DFT results

Crystal; Symmetry; Theory; Electron effective mass [m_e]
Ag₆GeO₄(SO₄); I4₁/amd, no. 141; HSE06 + spin-orbit coupling; 0.61